First-principles data

At the RPBE on rescaled r2SCAN geometries level, a free-standing 2.94 nm thick (110) film of MoSi2 (space group I4/mmm) (13 atomic layers, with 5.6 N atoms/nm² adsorbed in an ordered layer on the top face) (remark: not checked against measurements) shows a surface binding energy per adsorbed N atom with respect to ½ N$_{2}$ (negative if favourable, not ZPE-corrected) of -0.20 eV.